DFT results

We ran GGA-PBEsol on a single Pt adatom at an A step (with a square microfacet) of Hf(0001) and found that its distance to the nearest Hf atom (at the step's foot) is 2.61 Å and its magnitude of its Hirshfeld spin moment (at the step's foot) is 0.00 μB.